HSE06 ΔSCF on r2SCAN geometries gives a Ga atom (neighbours O at 1.85, 1.88 and 1.88 Å; H at 1.55 Å; nearest metal Zn at 3.09 Å; 1.55 Å from the defect) at an O vacancy holding one H (charge -1; as H on metal; the missing O was bonded to 1 Ga and 2 Zn; nearest metals Ga at 1.6 Å, Zn at 2.4 Å, Zn at 2.8 Å, Zn at 3.3 Å and Ga at 3.3 Å) in low-density a-InGaZnO₄ (ρ = 5.53 g/cm³) (remark: not checked against measurements; a learned potential made the glass; metals trap two of the electrons, and in HSE06 such forms are almost never as stable as charge +1; without the cell's charged background, about 0.2 eV higher per unit of positive charge) a core-level Ga 2p binding-energy shift (relative to its element's mean in the defect-free film) of 0.13 eV.